Formula; Case; Theory; Remark; Electron affinity [eV]
As4P3Br3; sheet; DFT (PBE); doubtful; 4.53